Calculations on a film, in (101̄0) orientation, of RuB (about 12 Å thick) with DFT-HSE06 yield a calculated band gap of 0.00 eV. With TM, we obtain for Ti₂MgC(112̄0) surface in R3̄m (9.2 Å film) a calculated band gap of 0.00 eV. Calculations on PrNiO2 in P4/mmm with PBEsol+DMFT (remark: 4f levels left out) yield a calculated band gap of 0.00 eV. Calculations on SrPbCu4O6 in C2/m with DFT-r2SCAN yield a calculated band gap of 0.00 eV. Calculations on HgPb₂S₃(100) surface in C2/m (12.0 Å film) with DFT-HSE06 yield a calculated band gap of 1.85 eV. With DFT-PBEsol, we obtain for Hg₃STe₂(010) surface in Cmc2₁ (3.8 Å film) a calculated band gap of 0.99 eV. With DFT-HSE06, we obtain for Ga₂TiHf₂(100) surface in P4/mbm (3.5 Å film) a calculated band gap of 0.00 eV. With DFT-HSE06, we obtain for Al₃PtRu₂(100) surface in Cmmm (8.4 Å film) a calculated band gap of 0.00 eV. With PBEsol+DMFT, we obtain for MnTe2 in P-3m1 a calculated band gap of 0.00 eV. With HSE12, we obtain for CdO(0001) surface in P6₃/mmc (9.5 Å film) a calculated band gap of 2.05 eV. Experiment gives bulk CdO (rock-salt, Fm-3m) a band gap of 0.8 eV (298 K, indirect). With evGW@r²SCAN, we obtain for InCdZnNaS₄ in Cm a calculated band gap of 3.04 eV. Calculations on the (11-20) surface of CoAu2AgIn in P3m1 (8.7 Å film) with DFT-HSE06 yield a calculated band gap of 0.00 eV. Calculations on a film, in (001) orientation, of ordered Mg₂In₂.₅Ga₀.₅ (about 14 Å thick (on the ordered crystal's own axes)) with HISS yield a calculated band gap of 0.00 eV. Calculations on Rh₈Ru(100) surface in I4/mmm (16.0 Å film) with DFT-HSE06 yield a calculated band gap of 0.00 eV. Calculations on ordered Sr₀.₂₅Ca₀.₇₅Cu(112̄0) surface in P3m1 (6.2 Å film) with DFT-HSE06 yield a calculated band gap of 0.00 eV. Calculations on Ba3Zn2Ge4 in C2/m with DFT-r2SCAN yield a calculated band gap of 0.00 eV. With DFT-HSE06, we obtain for Mg2Sc2Cu in I4/mmm a calculated band gap of 0.00 eV. Calculations on MoWZn₂N₄(112̄0) surface in P6̄m2 (7.2 Å film) with DFT-r2SCAN yield a calculated band gap of 0.00 eV. Calculations on Ga₄InAs₃Sb₂(112̄0) surface in R3m (8.4 Å film) with DFT-HSE06 yield a calculated band gap of 1.43 eV. With DFT-HSE06, we obtain for BiCaO₂Cl in P2₁/m a calculated band gap of 4.72 eV. With DFT-HSE06, we obtain for CuClI(100) surface in P1̄ (12.0 Å film) (remark: doubtful: the run may have ended in a false, metastable or unconverged electronic or spin state) a calculated band gap of 0.00 eV. Calculations on PbSi₂Ge₂O₉ in Ama2 with DFT-HSE06 yield a calculated band gap of 4.73 eV. With DFT-HSE06, we obtain for Au₅Y₄La(110) surface in P4/mmm (5.0 Å film) a calculated band gap of 0.00 eV. Calculations on the (100) surface of YCo2Si2 in I4/mmm (11.5 Å film) with rev-vdW-DF2 yield a calculated band gap of 0.00 eV.